Relaxed structures from a DFT study of interstitial Pd in In3AlAs4 (P-43m)

They can include metastable forms and reference structures, such as a clean host or a free molecule. Learned potentials proposed many of the starting structures, and made any amorphous part.

A periodic cell (Al6As24In18Pd), relaxed in r2SCAN+rVV10 with forces of up to 0.13 eV/Å left:
49
Lattice="-5.9727 -5.9727 5.9727 -5.9727 5.9727 5.9727 -5.9727 0 -11.9455" pbc="T T T"
Al -5.972 0.001 -11.942
As -7.412 1.4 -7.388
Al -5.988 -0.022 -5.952
In -9.001 2.924 -5.969
In -8.99 -2.951 -5.936
As -7.416 -1.441 -4.511
As -10.535 1.391 -4.501
As -4.578 1.419 -4.523
As -10.618 -4.497 -4.39
In -3.025 -0.005 -2.968
In -11.963 3.026 -3.034
In -6.028 2.994 -2.998
In -12.037 -2.879 -2.891
In -8.975 -0.026 -2.946
As -4.566 -1.456 -1.428
As -10.513 -1.428 -1.355
As -13.315 1.438 -1.445
As -7.413 1.415 -1.417
As -10.548 4.509 -1.405
Pd -15.44 0.403 -0.399
In -8.966 -3.027 0.03
Al -11.966 0.01 0.032
Al -5.994 -0.035 0
In -8.997 2.945 0.003
As -7.417 -1.454 1.446
As -13.45 -1.423 1.42
As -1.463 -1.423 1.403
As -4.548 1.383 1.412
As -7.468 4.554 1.407
As -10.521 1.403 1.473
In -6.077 2.912 2.874
In -5.986 -3.01 3.004
In -14.984 0 3.029
In -8.973 -0.04 3.013
In -2.996 -0.017 2.995
In -11.964 2.959 2.998
As -7.422 -4.567 4.546
As -4.567 -1.431 4.546
As -7.419 1.409 4.548
As -4.638 4.384 4.508
As -10.55 -1.456 4.55
As -13.39 1.409 4.556
In -8.987 -3.016 5.96
Al -11.962 -0.013 5.976
Al -5.982 -0.005 5.983
In -8.976 2.967 5.967
As -7.446 -1.436 7.381
As -10.546 1.426 7.394
In -9.009 -0.027 8.926

A periodic cell (Al6As24In18Pd), relaxed in r2SCAN+rVV10 with forces of up to 0.20 eV/Å left:
49
Lattice="-5.9727 -5.9727 5.9727 -5.9727 5.9727 5.9727 -5.9727 0 -11.9455" pbc="T T T"
As -7.414 1.432 -7.432
In -8.929 -3.004 -5.955
Al -5.988 0.013 -6.001
In -8.959 2.99 -5.99
Pd -12.087 -3.181 -5.82
As -10.507 1.426 -4.566
As -4.555 1.447 -4.592
As -10.388 -4.625 -4.473
As -7.392 -1.414 -4.549
In -3.08 -0.088 -3.088
In -11.927 -3 -3
In -8.962 0.004 -3.003
In -11.938 2.994 -3.031
In -14.993 0.036 -2.911
As -7.393 1.426 -1.458
As -4.557 -1.452 -1.425
As -10.513 -1.426 -1.448
As -13.349 1.447 -1.447
As -10.53 4.513 -1.414
In -8.948 -2.968 -0.017
Al -11.935 0.006 -0.017
Al -5.971 0.013 -0.012
In -8.948 2.956 -0.01
As -13.354 -1.442 1.408
As -7.404 -1.407 1.415
As -1.412 -1.399 1.405
As -10.511 1.422 1.427
As -4.535 1.435 1.416
As -7.385 4.525 1.398
In -5.99 -2.997 2.945
In -11.927 -2.987 2.974
In -8.959 0 2.987
In -2.986 -0.008 2.959
In -11.949 2.981 2.967
In -5.959 2.991 2.979
In -14.842 -0.093 3.084
As -7.465 -4.621 4.406
As -10.507 -1.434 4.538
As -4.538 -1.446 4.535
As -7.384 1.423 4.523
As -13.341 1.439 4.565
As -4.58 4.554 4.575
In -8.942 -3.007 5.943
Al -5.975 -5.882 5.973
Al -11.912 0.005 5.98
Al -5.984 -0.024 5.977
In -8.916 2.992 5.953
As -7.457 -1.351 7.445
As -10.482 1.448 7.389

A periodic cell (Al6As24In18Pd, charge +2), relaxed in r2SCAN+rVV10:
49
Lattice="-5.9727 -5.9727 5.9727 -5.9727 5.9727 5.9727 -5.9727 0 -11.9455" pbc="T T T"
As -7.446 -1.464 -10.428
As -7.461 1.447 -7.33
In -9.189 -2.973 -5.961
Al -6.002 -0.012 -5.969
Al -11.982 0.037 -5.93
In -9.05 3.03 -5.947
As -7.388 -1.544 -4.56
As -4.546 1.438 -4.594
As -10.71 -4.548 -4.515
As -10.545 1.447 -4.475
In -8.926 -0.02 -3.024
In -2.958 0.05 -3.036
In -12.073 -2.96 -2.945
In -11.97 2.982 -2.877
As -10.454 -1.492 -1.514
As -7.338 1.422 -1.511
As -4.414 -1.363 -1.382
As -13.409 1.389 -1.276
As -10.522 4.501 -1.342
In -8.923 -3.059 -0.107
Al -11.743 -0.07 -0.056
Al -5.95 0.014 -0.023
Al -0.121 -0.037 0.018
In -8.834 2.972 -0.034
As -7.38 -1.474 1.339
As -13.349 -1.334 1.399
Pd -13.279 1.372 1.426
As -10.382 1.428 1.394
As -4.558 1.438 1.438
As -7.367 4.588 1.388
In -5.995 -2.98 2.971
In -11.875 -2.931 2.975
In -15.148 -0.031 2.991
In -8.874 -0.043 2.956
In -3.018 0.029 3.018
In -5.989 3 2.972
In -11.707 3.092 3.016
As -13.287 1.408 4.352
As -7.419 -4.519 4.543
As -10.442 -1.423 4.521
As -4.625 -1.377 4.536
As -7.395 1.441 4.532
As -4.633 4.552 4.58
Al -11.894 -0.022 5.901
In -8.962 -2.991 5.999
In -8.934 2.948 6.01
As -7.457 -1.376 7.444
As -10.541 1.437 7.401
In -9.055 -0.019 9.018

A periodic cell (Al6As24In18Pd), relaxed in r2SCAN+rVV10 with forces of up to 0.13 eV/Å left:
49
Lattice="-5.9727 -5.9727 5.9727 -5.9727 5.9727 5.9727 -5.9727 0 -11.9455" pbc="T T T"
As -7.389 1.42 -7.427
In -8.962 -2.927 -5.996
Al -5.977 0.017 -5.963
In -8.935 2.946 -5.961
As -10.606 -4.513 -4.5
As -7.401 -1.411 -4.539
As -10.53 1.428 -4.54
As -4.545 1.441 -4.534
In -11.888 3.115 -3.06
In -5.981 -2.987 -2.995
In -8.965 0.011 -2.991
In -2.996 -0.012 -2.998
In -11.944 -2.904 -2.919
In -5.89 2.953 -2.862
As -13.297 1.482 -1.563
As -16.429 -1.4 -1.408
As -10.489 -1.391 -1.386
As -4.547 -1.434 -1.433
As -7.405 1.403 -1.405
As -10.495 4.542 -1.38
In -8.953 -2.985 0.017
Al -11.965 0.02 0.013
Al -5.966 -0.016 0.017
In -8.941 2.96 0.03
Pd -14.432 0.458 0.463
As -7.399 -1.431 1.445
As -1.453 -1.402 1.372
As -10.514 1.425 1.447
As -4.552 1.437 1.435
As -7.395 4.539 1.436
As -13.302 -1.559 1.477
In -5.971 -2.988 2.986
In -8.937 0.019 2.989
In -2.98 0.008 2.965
In -5.937 3.023 3.01
In -14.914 -0.014 3.056
As -7.41 -4.548 4.512
As -4.547 -1.41 4.519
As -7.38 1.443 4.538
As -10.465 -1.395 4.586
As -13.36 1.443 4.566
Al -5.97 -5.943 5.956
In -8.94 -3.013 5.984
Al -11.949 0.005 5.988
Al -5.975 0.001 5.969
In -8.966 2.969 5.955
As -7.393 -1.439 7.39
As -10.523 1.436 7.398
In -8.936 0.028 8.923

A periodic cell (Al12As48In36Pd), relaxed in r2SCAN+rVV10 with forces of up to 0.11 eV/Å left:
97
Lattice="5.9727 11.9455 5.9727 5.9727 5.9727 -11.9455 -5.9727 11.9455 -5.9727" pbc="T T T"
Al -0.003 17.91 -17.903
As 1.347 19.382 -16.479
In 2.95 17.857 -14.817
As 1.369 16.429 -13.363
As 4.533 13.345 -13.347
As 4.549 19.326 -13.341
Al -0.019 17.918 -11.955
In 2.996 8.952 -11.944
Al 5.953 11.92 -11.926
In 2.981 14.911 -11.941
Al 5.98 17.912 -11.917
In 2.997 20.894 -11.928
As 4.534 10.512 -10.498
As 1.403 13.388 -10.515
As -1.449 16.506 -10.536
As 4.533 16.48 -10.521
As 1.417 19.336 -10.532
As 7.4 19.356 -10.513
As 4.54 22.46 -10.502
In 2.989 5.989 -8.963
In 2.962 11.954 -8.968
In 5.961 14.91 -8.97
In 0.059 15.041 -8.98
In 3.001 17.938 -8.968
In 8.951 17.916 -8.962
In 2.97 23.89 -8.957
In 5.937 26.835 -8.997
In 5.977 9.002 -8.903
In 5.987 20.915 -8.945
As -1.368 13.399 -7.54
As 4.539 7.412 -7.396
As 1.416 10.491 -7.442
As 7.436 10.54 -7.383
As 4.549 13.351 -7.408
As 1.469 16.527 -7.375
As 7.39 16.474 -7.422
As 4.562 19.346 -7.403
As 10.508 19.327 -7.4
As 1.412 22.446 -7.421
As 7.417 22.475 -7.391
As 4.536 25.301 -7.397
In -3.027 15.049 -6.06
In 2.96 8.958 -5.979
Al 0.022 11.897 -5.993
Al 5.973 11.932 -5.964
In 3.014 14.916 -5.973
In 8.943 14.921 -5.98
Al 0.006 17.933 -5.959
Al 5.978 17.896 -5.979
In 2.985 20.895 -5.992
Al 5.967 23.878 -5.965
Pd -2.261 12.619 -5.312
As 1.402 7.412 -4.55
As 4.529 10.509 -4.555
As 1.444 13.354 -4.58
As -1.441 16.518 -4.562
As 10.493 16.483 -4.552
As 7.395 19.339 -4.564
As 4.529 22.449 -4.561
As -1.379 10.374 -4.506
As 7.385 13.376 -4.543
As 4.546 16.489 -4.543
As 1.424 19.367 -4.542
In -0.057 14.864 -3.053
In 2.981 5.997 -3.014
In 5.955 8.944 -3.003
In 3.001 11.966 -2.999
In 5.978 14.941 -2.974
In 2.961 17.899 -2.996
In 0.027 20.925 -2.955
In 5.945 20.874 -3.005
In 2.983 23.909 -3.021
In 0.06 8.921 -2.871
As 1.365 4.579 -1.504
As 1.378 16.447 -1.486
As 4.543 7.391 -1.431
As 1.466 10.546 -1.401
As 4.547 13.379 -1.426
As 7.413 16.506 -1.426
As 4.534 19.31 -1.443
As -1.414 19.354 -1.42
As 1.468 22.487 -1.407
In 3.003 8.95 0.012
Al 5.959 11.92 -0.015
In 2.958 14.937 -0.029
In 8.954 14.921 -0.007
Al -0.009 17.874 -0.02
Al 5.962 17.903 0.004
In 2.993 20.866 0.004
As 1.42 7.393 1.411
As 4.549 10.51 1.443
As 7.377 13.362 1.392
As 4.52 16.481 1.416
As 1.404 19.315 1.401
In 3.001 6.004 2.984
In 5.936 14.891 2.957
In 2.982 17.924 2.974

A periodic cell (Al12As48In36Pd), relaxed in r2SCAN+rVV10:
97
Lattice="5.9727 11.9455 5.9727 5.9727 5.9727 -11.9455 -5.9727 11.9455 -5.9727" pbc="T T T"
As 1.343 19.36 -16.448
In 2.963 17.847 -14.851
As 4.525 13.35 -13.363
As 4.532 19.334 -13.365
As 1.379 16.448 -13.345
Al -0.016 17.947 -11.959
Al 5.961 5.992 -11.946
Al 5.96 11.951 -11.932
In 2.98 14.918 -11.941
Al 5.968 17.933 -11.934
In 2.989 20.899 -11.937
As 4.532 10.516 -10.516
As 1.425 13.367 -10.511
As -1.443 16.515 -10.547
As 4.546 16.478 -10.526
As 1.429 19.338 -10.514
As 7.4 19.346 -10.506
As 4.542 22.459 -10.516
As 7.386 25.291 -10.518
In 2.967 11.925 -8.953
In 5.97 14.928 -8.961
In 0.07 15.042 -9.014
In 3.004 17.917 -8.967
In 8.951 17.903 -8.965
In 5.975 20.913 -8.956
In 2.976 23.875 -8.963
In 5.954 26.86 -8.98
In 5.956 9.017 -8.914
As -1.372 13.418 -7.561
As 4.528 7.408 -7.413
As 1.409 10.495 -7.405
As 7.419 10.539 -7.375
As 4.534 13.366 -7.414
As 1.455 16.521 -7.372
As 7.393 16.483 -7.399
As 4.546 19.349 -7.408
As 1.417 22.456 -7.398
As 7.4 22.463 -7.392
As 4.53 25.313 -7.408
In 2.969 8.953 -5.975
Al 0.003 11.947 -5.995
Al 5.963 11.962 -5.972
In 2.994 14.921 -5.968
In 8.948 14.923 -5.974
In -3.006 15.012 -6.018
Al 5.971 17.927 -5.98
Al -0.002 17.952 -5.973
In 2.979 20.896 -5.981
In 8.955 20.895 -5.974
Al 5.964 23.901 -5.979
Pd -2.387 12.459 -5.452
As 4.547 10.504 -4.559
As 1.445 13.35 -4.555
As -1.424 16.507 -4.56
As 4.551 16.486 -4.555
As 10.513 16.48 -4.562
As 4.549 22.445 -4.568
As 1.42 7.394 -4.537
As -1.364 10.359 -4.514
As 7.394 13.372 -4.534
As 7.404 19.336 -4.543
As 1.429 19.354 -4.533
In 2.975 5.961 -2.989
In 5.972 8.958 -2.994
In 3.002 11.935 -2.996
In -0.029 14.892 -3.029
In 5.971 14.94 -2.985
In -2.975 17.918 -2.988
In 2.968 17.883 -2.999
In 8.96 17.899 -2.997
In 0.023 20.924 -2.962
In 5.961 20.891 -2.998
In 2.995 23.882 -3.021
In 0.07 8.919 -2.882
As 1.379 4.555 -1.454
As 1.391 16.462 -1.45
As 4.526 19.323 -1.456
As 4.533 7.402 -1.439
As 1.462 10.54 -1.387
As 4.539 13.376 -1.435
As 7.399 16.491 -1.423
As -1.429 19.355 -1.431
As 1.458 22.478 -1.402
In 3.008 8.957 0.024
Al 5.964 11.955 -0.009
In 2.962 14.926 -0.019
In 8.951 14.924 -0.004
Al -0.014 17.912 -0.015
Al 5.96 17.929 -0.011
In 2.987 20.86 0.008
As 1.432 7.396 1.434
As 4.564 10.518 1.439
As 7.393 13.368 1.421
As 4.531 16.484 1.402
In 5.946 14.922 2.959
In 2.981 17.897 2.976
As 4.53 13.368 4.531

A periodic cell (Al12As48In36Pd, charge +1, atomic moments summing to 0.6 μB), relaxed in r2SCAN+rVV10:
97
Lattice="5.9727 11.9455 5.9727 5.9727 5.9727 -11.9455 -5.9727 11.9455 -5.9727" pbc="T T T"
As 1.344 19.353 -16.439
In 2.982 17.898 -14.8
As 4.541 13.366 -13.361
As 1.393 16.449 -13.345
As 4.568 19.356 -13.335
In -2.982 14.932 -11.952
Al 0.003 17.949 -11.95
In 2.992 8.955 -11.941
Al 0.002 11.951 -11.94
Al 5.971 11.956 -11.921
In 2.998 14.927 -11.925
Al 5.989 17.925 -11.912
In 3.006 20.911 -11.914
As 4.528 10.537 -10.511
As 1.422 13.38 -10.493
As -1.445 16.528 -10.538
As 4.552 16.488 -10.509
As 1.435 19.349 -10.511
As 7.414 19.361 -10.501
As 4.557 22.471 -10.498
As 7.393 25.298 -10.517
In 2.994 5.984 -8.964
In 5.979 14.932 -8.95
In 0.08 15.078 -9.001
In 3.015 17.941 -8.958
In 8.96 17.919 -8.956
In 0.007 20.909 -8.956
In 2.985 23.894 -8.953
In 5.96 26.861 -8.979
In 5.97 9.068 -8.903
In 2.97 11.954 -8.93
In 5.992 20.921 -8.944
As -1.348 13.388 -7.535
As 4.559 7.421 -7.42
As 1.417 10.497 -7.392
As 7.448 10.556 -7.365
As 4.555 13.369 -7.397
As 1.472 16.531 -7.36
As 7.405 16.49 -7.399
As 10.517 19.345 -7.399
As 4.565 19.357 -7.399
As 1.431 22.462 -7.399
As 7.418 22.477 -7.384
As 4.547 25.318 -7.397
Al 0.005 5.969 -5.968
In 2.998 8.966 -5.968
Al 0.028 11.964 -5.973
Al 5.983 11.959 -5.952
In 3.017 14.928 -5.96
In 8.954 14.927 -5.974
In -2.939 15.059 -6.013
Al 5.982 17.917 -5.972
Al 11.93 17.911 -5.967
Al 0.025 17.959 -5.954
In 2.994 20.903 -5.983
Pd -2.482 12.468 -5.47
As 4.555 22.45 -4.56
As 1.439 7.404 -4.545
As -1.398 10.403 -4.497
As 4.557 10.517 -4.544
As 1.448 13.373 -4.543
As 7.404 13.385 -4.528
As -1.394 16.529 -4.527
As 4.56 16.495 -4.539
As 10.508 16.481 -4.544
As 7.406 19.349 -4.545
As 1.447 19.372 -4.525
In -2.981 5.97 -2.99
In 2.992 5.99 -2.972
In 3.013 11.957 -2.988
In -0.001 14.911 -2.997
In 5.985 14.948 -2.974
In 2.985 17.905 -2.989
In 0.024 20.928 -2.965
In 5.967 20.896 -2.991
In 2.993 23.892 -3.033
In 0.094 8.927 -2.89
As 1.397 4.554 -1.441
As 4.554 7.408 -1.42
As 1.471 10.55 -1.392
As 4.554 13.385 -1.426
As 1.421 16.478 -1.437
As 7.419 16.505 -1.422
As 4.552 19.326 -1.438
As -1.407 19.364 -1.419
As 1.466 22.482 -1.407
In 3.016 8.967 0.024
Al 5.974 11.946 -0.007
In 2.987 14.936 -0.005
Al 0 17.903 -0.006
In 2.992 20.857 0.002
As 1.438 7.41 1.432
As 4.565 10.529 1.445
As 7.397 13.379 1.413
As 4.548 16.49 1.427
In 3.007 6.01 2.995
In 5.962 14.915 2.976

A periodic cell (Al12As48In36Pd), relaxed in r2SCAN+rVV10:
97
Lattice="5.9727 11.9455 5.9727 5.9727 5.9727 -11.9455 -5.9727 11.9455 -5.9727" pbc="T T T"
As 1.415 19.352 -16.48
In 2.978 11.976 -14.924
In 0.002 14.95 -14.937
In 2.978 17.925 -14.929
As 4.545 13.377 -13.363
As 1.428 16.498 -13.374
As 4.532 19.364 -13.38
As 4.549 25.334 -13.36
In 2.98 14.928 -11.952
Al -0.003 17.921 -11.95
Al 5.968 5.983 -11.944
In 2.995 8.988 -11.943
Al -0.002 11.956 -11.946
Al 5.958 17.943 -11.95
In 2.981 20.913 -11.947
Al 5.972 23.902 -11.939
As 4.547 10.54 -10.512
As 1.417 13.391 -10.517
As -1.423 16.489 -10.525
As 4.5 16.536 -10.534
As 1.414 19.363 -10.53
As 7.384 19.369 -10.522
As 4.532 22.479 -10.52
As 7.307 13.455 -10.376
In 2.978 5.997 -8.959
In -0.002 8.988 -8.952
In 5.962 8.972 -8.957
In -2.991 11.966 -8.959
In 2.991 11.968 -8.966
In 8.943 17.942 -8.959
In 5.962 20.925 -8.956
In 2.987 23.917 -8.964
In 8.926 11.982 -8.925
In -0.002 14.944 -8.95
In 5.882 15.062 -8.884
In 2.96 17.951 -8.948
As 4.544 7.41 -7.398
As 1.437 10.541 -7.407
As 7.387 10.521 -7.388
As -1.417 13.374 -7.399
As 4.532 13.392 -7.387
As 1.428 16.5 -7.395
As 7.401 16.541 -7.368
As 4.539 19.364 -7.395
As 10.51 19.359 -7.4
As 1.431 22.473 -7.421
As 7.399 22.479 -7.406
As 4.553 25.335 -7.407
In 2.989 3 -5.989
In -2.988 8.978 -5.972
In 2.976 8.963 -5.985
Al -0.001 11.943 -5.972
Al 5.963 11.96 -5.972
In -3.011 14.907 -5.997
In 2.974 14.944 -5.962
In 8.954 14.942 -5.968
Al -0.008 17.935 -5.981
In 2.977 20.917 -5.971
Al 5.963 17.953 -5.945
As 1.411 7.418 -4.56
As 4.498 10.559 -4.562
As 1.401 13.396 -4.55
As -1.482 16.524 -4.56
As -1.431 10.528 -4.535
As 7.386 13.393 -4.547
As 4.525 16.516 -4.539
As 10.504 16.509 -4.543
As 1.414 19.36 -4.547
As 7.398 19.387 -4.539
As 4.534 22.482 -4.546
In 2.966 5.958 -3.04
In -0.005 8.958 -2.974
In 5.978 9.024 -3.048
In 2.958 11.977 -2.986
In 5.96 14.95 -2.989
In -0.036 14.956 -3.004
In 2.977 17.948 -2.979
In -0.004 20.914 -2.979
As 1.339 4.415 -1.491
As 4.622 7.451 -1.461
As 1.403 16.51 -1.451
As 1.407 10.548 -1.435
As 4.536 13.389 -1.431
As 7.396 16.505 -1.438
As 4.543 19.371 -1.429
As 1.425 22.483 -1.432
Pd 2.49 6.398 -0.41
Al 0.016 5.982 0.004
In 2.967 9.03 0.025
Al 5.963 11.938 -0.025
In 2.956 14.945 -0.027
Al 5.967 17.933 -0.014
As 4.545 10.544 1.444
As 7.405 13.36 1.38
As 4.501 16.525 1.394
As 1.424 19.368 1.421
In 5.889 14.877 2.865

A periodic cell (Al12As48In36Pd), relaxed in r2SCAN+rVV10 with forces of up to 0.19 eV/Å left:
97
Lattice="5.9727 11.9455 5.9727 5.9727 5.9727 -11.9455 -5.9727 11.9455 -5.9727" pbc="T T T"
Al 0.002 17.911 -17.902
As 1.416 19.357 -16.482
In 2.976 17.931 -14.921
As 4.539 13.364 -13.366
As 1.422 16.49 -13.372
As 4.534 19.356 -13.363
Al 5.967 11.936 -11.94
In 2.986 14.93 -11.947
Al -0.01 17.908 -11.936
Al 5.961 17.912 -11.949
In 2.961 20.915 -11.948
Al 5.954 23.882 -11.924
As 4.535 10.5 -10.525
As 1.39 13.391 -10.539
As -1.446 16.491 -10.505
As 4.528 16.502 -10.517
As 1.414 19.349 -10.521
As 7.4 19.322 -10.516
As 4.538 22.441 -10.502
As 7.389 25.315 -10.509
In 2.869 11.859 -9.039
In 8.95 11.94 -8.952
In 5.936 14.899 -8.987
In 2.973 17.925 -8.959
In 5.977 20.878 -8.96
In 5.967 26.874 -8.953
In 2.981 5.977 -8.948
In 5.968 8.967 -8.938
In -0.014 14.935 -8.944
In 8.941 17.89 -8.942
In 8.949 23.883 -8.949
In 3.06 23.798 -8.829
As 4.46 13.289 -7.528
As 4.542 7.399 -7.39
As 1.394 10.488 -7.385
As 7.382 10.542 -7.393
As -1.435 13.367 -7.393
As 7.376 16.447 -7.38
As 1.423 16.496 -7.405
As 4.549 19.334 -7.399
As 10.512 19.318 -7.396
As 1.403 22.424 -7.366
As 7.392 22.447 -7.397
As 4.562 25.33 -7.36
In 2.971 2.986 -5.959
In -2.994 8.959 -5.954
In 2.995 8.961 -5.959
Al -0.013 11.94 -5.96
Al 5.964 12.001 -5.966
In -2.993 14.927 -5.967
In 2.965 14.912 -5.988
Al -0.011 17.908 -5.971
Al 5.954 17.904 -5.952
In 2.985 20.868 -5.955
In 8.957 20.88 -5.979
Al 5.965 23.867 -5.961
In 8.985 14.897 -5.939
Pd 5.728 14.586 -5.708
As 1.419 7.404 -4.546
As -1.443 10.523 -4.526
As 4.542 10.542 -4.549
As 7.535 13.276 -4.466
As 1.419 13.369 -4.542
As -1.441 16.489 -4.54
As 10.511 16.498 -4.531
As 4.493 16.562 -4.493
As 1.412 19.332 -4.536
As 7.394 19.341 -4.546
As 4.529 22.448 -4.534
In 2.972 5.977 -2.977
In -0.009 8.953 -2.979
In 5.953 8.961 -3
In 2.979 11.941 -2.985
In -0.013 14.923 -2.989
In 5.993 14.898 -2.965
In -0.008 20.901 -2.983
In 5.949 20.872 -2.978
In 2.977 23.885 -2.976
In 2.915 17.93 -2.909
As 1.417 4.537 -1.429
As 4.543 7.399 -1.429
As 1.42 10.515 -1.43
As 4.542 13.357 -1.423
As 1.394 16.456 -1.389
As 7.399 16.491 -1.428
As -1.421 19.336 -1.432
As 4.531 19.333 -1.399
As 1.421 22.456 -1.421
In 2.98 8.95 -0.007
Al 5.959 11.933 0.017
In 2.991 14.909 0.009
Al 5.968 17.9 0.014
As 1.431 7.394 1.419
As 4.524 10.507 1.436
As 7.391 13.365 1.433
As 4.532 16.481 1.442
In 5.96 14.914 2.996

A periodic cell (Al6As24In18Pd), relaxed in r2SCAN+rVV10 with forces of up to 0.26 eV/Å left:
49
Lattice="-5.9727 -5.9727 5.9727 -5.9727 5.9727 5.9727 -5.9727 0 -11.9455" pbc="T T T"
Al -5.987 -0.009 -11.893
As -7.416 -1.434 -10.473
In -8.969 0.008 -8.939
As -7.414 1.436 -7.381
As -10.529 4.553 -7.366
As -10.493 -1.402 -7.332
In -8.987 2.967 -5.955
In -8.956 -3.003 -5.927
Al -11.968 0.009 -5.928
Al -5.998 0.008 -5.943
As -10.534 -4.536 -4.505
As -13.381 -1.44 -4.511
As -7.414 -1.428 -4.516
As -10.547 1.441 -4.51
As -4.571 1.429 -4.505
In -14.941 -0.014 -2.967
In -8.958 0.03 -2.984
In -3.005 0.009 -2.957
In -11.935 -2.963 -2.934
In -6.012 -2.895 -2.865
In -11.958 2.997 -2.945
As -7.349 1.488 -1.511
As -10.492 -1.4 -1.373
As -4.542 -1.384 -1.352
As -13.4 1.433 -1.423
As -10.533 4.563 -1.404
In -8.957 -3.023 0.048
Al -11.97 0.037 0.03
In -8.99 3.03 0.036
Al -6.031 0.023 0.053
Pd -8.626 0.382 0.425
As -13.412 -1.416 1.415
As -7.33 -1.561 1.509
As -4.575 1.433 1.479
As -10.655 1.472 1.529
As -7.418 4.558 1.469
In -11.903 -2.875 2.959
In -14.943 -0.004 2.998
In -5.988 3.002 3.024
In -5.905 -3.041 3.139
In -8.944 -0.011 3.069
As -7.427 -4.564 4.607
As -10.512 -1.418 4.61
As -13.392 1.417 4.56
As -7.405 1.45 4.593
In -8.977 -3.004 6.03
Al -11.97 0.015 6.014
In -8.978 2.987 6.016
As -10.527 1.428 7.444

A periodic cell (Al12As48In36Pd), relaxed in r2SCAN+rVV10 with forces of up to 0.23 eV/Å left:
97
Lattice="5.9727 11.9455 5.9727 5.9727 5.9727 -11.9455 -5.9727 11.9455 -5.9727" pbc="T T T"
As 1.421 19.359 -16.482
In 0 14.944 -14.924
In 2.987 17.935 -14.926
As 1.433 16.502 -13.373
As 4.528 25.338 -13.355
In 2.989 14.931 -11.951
Al 5.967 5.982 -11.926
In 2.985 8.949 -11.934
Al 5.976 11.943 -11.939
Al 0.002 11.957 -11.931
In -2.964 14.935 -11.917
Al -0.004 17.922 -11.947
In 2.988 20.908 -11.95
As 4.54 10.518 -10.517
As 1.432 13.387 -10.512
As -1.415 16.503 -10.495
As 4.548 16.484 -10.53
As 1.416 19.36 -10.527
As 4.535 22.495 -10.538
As 7.395 25.33 -10.513
In 2.981 5.996 -8.963
In 5.973 8.971 -8.95
In 2.989 11.947 -8.96
In -2.973 11.969 -8.95
In 5.977 14.94 -8.955
In 3.007 17.942 -8.991
In 6.042 21.008 -9.011
In 2.997 23.899 -8.95
In 0.023 14.948 -8.936
In 8.938 17.933 -8.941
As 4.617 19.405 -7.516
As 4.544 7.412 -7.398
As 1.425 10.523 -7.406
As 7.409 10.532 -7.402
As -1.413 13.385 -7.385
As 4.555 13.367 -7.41
As 1.468 16.518 -7.38
As 7.384 16.507 -7.396
As 10.519 19.349 -7.393
As 1.418 22.479 -7.409
As 7.431 22.498 -7.379
As 4.552 25.328 -7.391
Al 0.004 5.979 -5.952
In -2.982 8.958 -5.96
In 2.987 8.969 -5.973
Al -0.001 11.937 -5.964
Al 5.976 11.948 -5.968
In -2.99 14.931 -5.967
In 3.012 14.904 -5.952
In 8.936 14.952 -5.962
Al -0.003 17.932 -5.951
Al 5.933 17.917 -5.964
In 2.982 20.955 -5.975
Pd 3.355 18.298 -5.582
As 7.381 19.347 -4.552
As 1.428 7.417 -4.542
As -1.436 10.524 -4.533
As 4.542 10.53 -4.542
As 1.417 13.376 -4.544
As 7.404 13.374 -4.536
As 4.629 16.363 -4.483
As -1.441 16.49 -4.544
As 10.507 16.498 -4.534
As 1.317 19.397 -4.487
As 4.546 22.48 -4.532
In 0 2.993 -2.971
In -2.972 5.997 -2.983
In 2.987 5.989 -2.983
In 0.004 8.97 -2.98
In 5.966 8.963 -2.985
In 2.989 11.958 -2.986
In -0.003 14.94 -2.991
In 5.968 20.901 -2.987
In 6.049 14.865 -2.864
In 3.005 17.903 -2.932
In -0.036 20.979 -2.905
As 1.436 4.555 -1.428
As -1.412 7.409 -1.422
As 4.551 7.402 -1.424
As 1.438 10.528 -1.429
As 4.54 13.346 -1.382
As -1.419 13.383 -1.423
As 1.42 16.489 -1.424
As 7.433 16.514 -1.395
As 4.557 19.354 -1.407
As 1.455 22.501 -1.398
In 2.99 8.959 0.001
Al 0.004 11.946 0
Al 5.976 11.93 0.034
In 2.99 14.942 0.003
Al 0.004 17.937 -0.008
As 1.425 7.411 1.425
As 4.524 10.526 1.45
As 1.426 13.389 1.423
As 7.399 13.386 1.437
As 4.544 16.495 1.438
In 2.99 5.987 2.984

A periodic cell (Al6As24In18Pd, charge +1, atomic moments summing to 0.6 μB), relaxed in r2SCAN+rVV10 with forces of up to 0.20 eV/Å left:
49
Lattice="-5.9727 -5.9727 5.9727 -5.9727 5.9727 5.9727 -5.9727 0 -11.9455" pbc="T T T"
As -7.443 1.385 -7.44
As -10.52 4.499 -7.395
In -9.101 -3.03 -6.078
Al -6.005 -0.036 -6.033
In -8.967 2.918 -5.973
As -7.428 -1.578 -4.595
As -10.601 1.404 -4.591
As -4.448 1.408 -4.59
As -10.555 -4.569 -4.547
Pd -6.676 0.665 -3.628
In -9.165 -0.141 -3.073
In -12.005 -3.023 -3.02
In -2.963 -0.052 -2.992
In -11.992 2.971 -3.014
As -4.559 -1.455 -1.452
As -13.42 1.43 -1.463
As -10.545 4.519 -1.47
As -10.62 -1.467 -1.406
As -7.422 1.402 -1.384
In -8.925 -2.951 -0.094
Al -12.019 0.03 -0.006
Al -5.964 -0.04 0.004
In -9.03 2.985 -0.007
As -7.414 -1.46 1.418
As -13.422 -1.422 1.393
As -10.535 1.389 1.412
As -4.562 1.409 1.414
As -7.41 4.482 1.41
In -11.848 -2.832 2.92
In -3.008 -0.033 2.936
In -5.993 -3.033 2.964
In -14.96 -0.011 2.969
In -8.963 -0.022 2.953
In -11.938 2.925 2.996
In -5.973 2.96 2.984
As -7.402 -4.584 4.528
As -4.61 -1.411 4.49
As -13.387 1.382 4.528
As -7.443 1.419 4.505
As -10.488 -1.42 4.58
Al -6.051 -0.016 5.933
In -8.955 -3.048 5.964
Al -11.978 -0.024 5.989
In -8.992 2.953 5.951
Al -5.987 5.929 5.96
As -7.439 -1.454 7.38
As -10.532 1.396 7.393
As -7.432 4.509 7.368
In -8.994 -0.043 8.951
